When the reaction Si-C + CH3OH → Si-OCH3 + H-C of one molecule with one Si-C bond in amorphous Si42C10O64 cell representing H-free SiOC with 9 at.% C (for one 2.05 Å bond picked to give a low-energy transition state, where C bonded to 4 Si (at 100°, 101° and 113° to the bond) is displaced from Si bonded to 2 O and 2 C) is calculated with rev-vdW-DF2 on r²SCAN+rVV10 geometries (remark: not checked against measurements; the glass is a bond-switching model), the energy of the molecule beside the bond before it reacts (relative to the free gas and the empty glass) is -0.51 eV.
When an O atom (neighbours Ga at 1.90 Å (which has 4 O), Zn at 1.96 Å (4 O), Zn at 1.98 Å (4 O), Zn at 2.36 Å (5 O)) in a-Ga-Zn-O (cation ratio Ga:Zn = 1:5) (pristine, quenched model 4, 1 eV broadening, energies calibrated against the measured ZnO peak) is calculated with r²SCAN with half a core hole (remark: such values missed their lab check; a learned potential made the glass), the onset of the O K-edge absorption (where the cross-section reaches 0.25 Mb) is 532.31 eV, the centroid of the O K-edge absorption (over 528 to 548 eV) is 538.73 eV, the peak energy of the O K-edge absorption (1st of 2 peaks) is 537.2 eV and the peak energy of the O K-edge absorption (2nd of 2 peaks) is 542.3 eV.